monoclinic HfO2 (P21/c), Mg on Hf's site next to S on O's site, charge -1, spin 1/2, on the O site with 3 Hf at a mean 2.08 Å, about C1 symmetry, nucleus: Hf with 6 O at 2.09 to 2.22 Å and 1 S at 2.47 Å, 2.47 Å from the atom with the most spin
functional: DFT-HSE06
remark: this charge is never the stable one
spin density integrated over the atom's Voronoi cell: 0.002 electrons
p-orbital spin population in the atom's PAW sphere: -0.001 electrons
atomic d spin population ρ_d (PAW sphere): -0.001 electrons

gaseous Ti(tBu)Cl3, name: (tert-butyl)trichlorotitanium
functional: G0W0@ωB97X-D3(BJ)//ωB97X-D3(BJ)
remark: not checked against measurements
binding energy of occupied level 7, counted from the highest, with levels of like energy grouped: 12.9 eV
binding energy of occupied level 8, counted from the highest, with levels of like energy grouped: 13.3 eV
binding energy of occupied level 9, counted from the highest, with levels of like energy grouped: 13.8 eV
binding energy of occupied level 10, counted from the highest, with levels of like energy grouped: 14.3 eV
binding energy of occupied level 11, counted from the highest, with levels of like energy grouped: 15.7 eV
binding energy of occupied level 12, counted from the highest, with levels of like energy grouped: 16.1 eV

SiC (P63mc), N substituting for Si at the C-core basal-plane 30° Shockley partial, 4H polytype, Burgers vector 1/3⟨1-100⟩, line along ⟨11-20⟩, glide plane (0001), core structure: glide set, with its core atoms paired along the line, one defect per 12.3 Å of line
functional: DFT-r2SCAN
remark: not checked against measurements
charge transition level ε(+1/0) at the dislocation core, relative to the bulk VBM: 0.58 eV
charge transition level ε(0/-1) at the dislocation core, relative to the bulk VBM: 1.71 eV
charge transition level ε(+1/0) in the bulk, relative to the VBM: 1.33 eV
charge transition level ε(0/-1) in the bulk, relative to the VBM: 1.83 eV

2H-WS2, titanium dopant on a tungsten site, N↑ − N↓ equivalent to 0 μB at q = 0 and 1 μB at q = -1
functional: DD-r²SCAN
remark: such barriers missed their lab check, and real ones can be far lower
Marcus hole-capture barrier, q = -1: 1.51 eV

reaction TaBr* → Ta* + Br* on Al-terminated Al3Ta(110) precovered with 2.9 I per nm², periodic surface cell of 1.4 square nanometres
functional: harmonic transition-state theory on RPBE//rev-vdW-DF2
remark: an adsorbed state may be short-lived
log10(k_1/s⁻¹), forward step, T = 200 °C: 9.8
log10(k_1/s⁻¹), forward step, T = 300 °C: 10.3
log10(k_1/s⁻¹), forward step, T = 400 °C: 10.6
log10 k_b (s⁻¹ per site, unit coverages) at 300 °C: 10.7

amorphous Ga-Zn oxide (Ga:Zn = 2:1), Ga atom (bonded to 4 O; 2.81 Å from the defect) at an O vacancy holding two H (charge 0; as two H on metals; the missing O was bonded to 2 Ga and 1 Zn; nearest metals Ga at 1.7 Å, Zn at 1.8 Å, Ga at 2.1 Å, Ga at 3.0 Å and Ga at 3.3 Å)
functional: DFT-r2SCAN
remark: such values missed their lab check; a learned potential made the glass; the sign means little, as η is near 1
⁷¹Ga quadrupolar coupling constant C_Q: 15.1 MHz
electric field gradient asymmetry parameter: 0.90

the reaction Ti(N(CH3)2)3Cp(g) + 2 SiHCl3(g) → TiSi(s) + SiCl4(g) + 4 C2H4(g) + 3 HCN(g) + 2 H2(g) + 2 HCl(g)
functional: ωB97M(2) with measured sublimation enthalpies and rev-vdW-DF2's formation energy of the solid
remark: the same calculation in ωB97M-V missed its lab check
ΔH_rxn(298 K): 7.83 eV

Si3H8* → SiH3SiH2SiH2* + H* on Ni/Si-terminated NiSi(111) with 1.9 acac per nm², 1.54 nm² cell, acac: acetylacetonate
functional: harmonic transition-state theory on rev-vdW-DF2
remark: this method missed its lab check on clean surfaces' barriers; an adsorbed state may be short-lived
log10(k_1/s⁻¹), forward step, T = 200 °C: 9.7
log10(k_1/s⁻¹), forward step, T = 300 °C: 10.2
log10(k_1/s⁻¹), forward step, T = 400 °C: 10.5

decomposition of Co(CO)3(NO)* to Co(CO)3* + NO* on CO-covered Al/Co-terminated CoAl(110) at 4.4 CO/nm², periodic surface cell of 0.91 square nanometres
functional: r²SCAN+rVV10//rev-vdW-DF2
remark: the same calculation in rev-vdW-DF2 missed its lab check on clean surfaces' barriers; the saddle has no imaginary mode on a rigid slab; the slab's lower magnetic state isn't used; the clean surface's value is doubtful
transition-state destabilization relative to the clean surface, both energies referenced to the gas (positive = less stable): 0.26 eV

β-Ga2O3 (C2/m), N on O's site next to interstitial H, on the O site with 3 Ga neighbours at a mean 1.91 Å, net spin 1 μB at charge +3 and 0 μB at charge +2, in a metastable form at charge +2
functional: DFT-r2SCAN
remark: the pair isn't bound at some charges; this method missed its lab check
transition level ε(3+/2+) measured from the VBM: 0.95 eV
transition level ε(3+/2+) measured down from the CBM: 2.07 eV

SiH2Br2 + BH3 → SiH3Br + BH2Br TS (ligand exchange, gas phase), singlet PES
functional: ωB97X-D3(BJ)
forming B–Br bond length: 2.10 Å
Mayer bond order (MBO) of the B–Br bond being formed: 0.78

bixbyite In2O3, zinc dopant on an indium site adjacent to an aluminum dopant on an indium site, charge 0, spin 1/2, on the In site with 6 O at a mean 2.18 Å and the In site with 6 O at a mean 2.19 Å, about C1 symmetry, nucleus: Zn with 4 O at 2.01 to 2.14 Å, part of the defect, 2.65 Å from the atom with the most spin
functional: DFT-HSE06
remark: a lower, rearranged state exists; the isotropic part lacks core polarization
⁶⁷Zn isotropic hyperfine interaction A_iso: -16.6 MHz
axial component (A∥ − A_iso)/2 of the ⁶⁷Zn hyperfine tensor: 1.03 MHz

L12 Al3Sc(111) / 6 atomic planes of rock-salt TiN(001) / L12 Al3Sc(111) junction, bottom to top, 3:10:3 surface-cell matching, strain up to 2.3%, close-packed rows parallel, leads aligned
functional: DFT-r2SCAN
remark: this method missed its lab check; an idealized interface
W_ad at the lower Al3Sc/TiN interface: 1.25 J/m^2

bare Cu(111), F atom (bonded to I, and to Cu of the surface; F-I 2.13 Å, F-surface Cu 2.12 Å; one of 2 alike) of intact adsorbed IF5, coverage 1.14 per nm²
functional: r²SCAN ΔSCF on r²SCAN+rVV10 geometries
remark: not checked against measurements; partly dissociated, with a bond stretched by over 18%
ΔE_B(F 1s) + Φ(adsorbate-free surface), relative to the average over 5 F bonded to I in gaseous IF5: -4.93 eV
initial-state part of the F 1s shift (relative to F bonded to I in gaseous IF5, a mean over 5 such atoms, after adding the adsorbate-free surface's work function): -1.73 eV
final-state (screening) part of the F 1s shift (relative to F bonded to I in gaseous IF5, a mean over 5 such atoms, after adding the adsorbate-free surface's work function): -3.20 eV

the reaction N2O* → NO* + N* on Mo(110) precovered with 2.3 acac per nm², 1.75 nm² cell, acac: acetylacetonate
functional: optB88-vdW//rev-vdW-DF2
remark: the same calculation in rev-vdW-DF2 missed its lab check on clean surfaces' barriers; the layer has a lower arrangement that the search missed; the barrier may be too high, as the path starts above the reactants' lowest state; the layer rearranges into a higher form than its reference, and a lower one may exist
activation barrier for the back reaction starting from separately adsorbed products: 2.68 eV
apparent activation barrier, referenced to the gas-phase reactant: -2.02 eV

the gas-phase ligand exchange Rh(CH2CHCH2)(CO)2 + In(CH3)3 → Rh(CH3)(CO)2 + In(CH2CHCH2)(CH3)2
functional: transition-state theory with Eckart tunneling on r²SCAN-D4//ωB97X-D3(BJ)
remark: not checked against measurements; in ωB97M-V at 300 °C it's limited by the products' separation, so only an upper bound
log10 k_HPL at 100 °C (k in cm³/molecule/s): -30.2
log10 k_HPL at 200 °C (k in cm³/molecule/s): -25.6
log10 k_HPL at 300 °C (k in cm³/molecule/s): -22.5
log10 k_HPL at 400 °C (k in cm³/molecule/s): -20.4